DFT results

1. IrCaO₄ in P2₁/c: HSE12s calculated E_g 0.0 eV
2. Ge7S2Se2Te3 in Cm, neutral Se vacancy (site 2 of 2), 56-atom cell: DFT (LDA) calculated HOMO-LUMO energy gap ΔE_HL 0.000 eV